Computed values

a SrHfO3-based perovskite alloy with 1 Zn on the Hf sublattice and 2 La on the Sr sublattice per 8 formula units (lowest arrangement found, stress-free, space group P1, pseudocubic axes a ≤ b ≤ c) was studied in GGA-PBEsol (remark: the same calculation in PBEsol on the r2SCAN+rVV10 structure missed its lab check), where its ε∞ along a equals 4.52, its high-frequency dielectric constant along b equals 4.58 and its ε∞ along c equals 4.57.

perovskite SrZrO3 with 1 Y for Zr and 1 Ta for Zr in 8 formula units (lowest arrangement found, stress-free, space group P-1, pseudocubic axes a ≤ b ≤ c) was studied in GGA-PBEsol (remark: the same calculation in PBEsol on the r2SCAN+rVV10 structure missed its lab check), where its ε∞ along a equals 4.60, its high-frequency dielectric constant along b equals 4.63 and its ε∞ along c equals 4.64.

Within GGA-PBEsol, (K, Ta) co-doped Ruddlesden-Popper Sr5Ti4O13 (1 K on Sr sites and 1 Ta on Ti sites per 2 formula units) (lowest arrangement found, stress-free, space group C2, the ideal Ruddlesden-Popper cell's axes a ≤ b) (remark: the same calculation in PBEsol on the r2SCAN+rVV10 structure missed its lab check) is found to have an ε∞ along a of 5.62, a high-frequency dielectric constant along b of 5.62 and an ε∞ along c of 5.22.

perovskite CaTiO3 with 6 Pb for Ca in 8 formula units (one quasi-random cell, stress-free, space group Pmm2, pseudocubic axes a ≤ b ≤ c) was studied in PBEsol on r2SCAN+rVV10 geometries (remark: this method missed its lab check; functionals give different forms of the perovskite cell), where its ε∞ along a equals 6.64, its high-frequency dielectric constant along b equals 6.70 and its ε∞ along c equals 6.09.

Within PBEsol on r2SCAN+rVV10 geometries, perovskite KTaO3 with 4 Nb for Ta in 8 formula units (one quasi-random cell, stress-free, space group Cc, pseudocubic axes a ≤ b ≤ c) (remark: this method missed its lab check) is found to have an ε∞ along a of 5.58, a high-frequency dielectric constant along b of 5.58 and an ε∞ along c of 5.58.

Within DFT-LDA, Sr4Sn3O10 in the Ruddlesden-Popper structure (stress-free, space group P21/c, the ideal Ruddlesden-Popper cell's axes a ≤ b) (remark: the same calculation in PBEsol on the r2SCAN+rVV10 structure missed its lab check; the Ruddlesden-Popper cell can't hold tilts that may lower it) is found to have an ε∞ along a of 4.18, a high-frequency dielectric constant along b of 4.18 and an ε∞ along c of 4.17.

Within GGA-PBEsol, a BaTiO3-based perovskite alloy with 1 La on the Ba sublattice and 1 Ga on the Ti sublattice per 8 formula units (one quasi-random cell, stress-free, space group R3m, pseudocubic axes a ≤ b ≤ c) (remark: the same calculation in PBEsol on the r2SCAN+rVV10 structure missed its lab check) is found to have an ε∞ along a of 6.01, a high-frequency dielectric constant along b of 6.01 and an ε∞ along c of 6.01.